Within GGA-PBEsol, a neutral Cu vacancy (site 5 of 5) in CoAgCu5 (I4mm) (35-atom cell, from the pure elements) is found to have a formation energy E_f of 1.29 eV. Within TM, the neutral Hf vacancy (site 3 of 3) in Hf3Zr4TiN8 (Cm, No. 8) (48-atom host supercell, chemical potentials taken from the elemental phases) (remark: doubtful: it includes the strain energy of another functional's geometry) is found to have a formation energy E_f of 2.85 eV. A neutral Sn-on-Mg antisite defect in MgSn5 (P-62m, No. 189) (Mg-rich limit, 36-atom supercell) was studied in LDA (remark: doubtful: it includes the strain energy of another functional's geometry), where its formation energy E_f equals 0.23 eV. Within SOGGA, a neutral N vacancy (site 1 of 5) in Ga6Al2N5As3 (P1) (32-atom cell, from the pure elements) (remark: doubtful: it includes the strain energy of another functional's geometry) is found to have a formation energy E_f of 1.86 eV. Within HSE, the neutral Ga vacancy (next to 1 As and 3 P) in Ga5NP2As2 (Imm2, No. 44) (30-atom host supercell, chemical potentials taken from the elemental phases) (remark: doubtful: it includes the strain energy of another functional's geometry) is found to have a formation energy E_f of 3.54 eV. A neutral interstitial O atom in Cd3Zn4Se7 (R3, No. 146) (28-atom host supercell, chemical potentials taken from the elemental phases) was studied in LDA (remark: doubtful: it includes the strain energy of another functional's geometry), where its formation energy E_f equals -0.62 eV. The neutral N vacancy in Zr4InN2 (Cmcm, No. 63) (28-atom host supercell, chemical potentials taken from the elemental phases) was studied in HSE (remark: doubtful: it includes the strain energy of another functional's geometry), where its formation energy E_f equals 4.08 eV. A neutral Br vacancy in Fr4ClBr3 (Pm-3m) (32-atom cell, from the pure elements) was studied in HSE (remark: doubtful: it includes the strain energy of another functional's geometry), where its formation energy E_f equals 4.10 eV.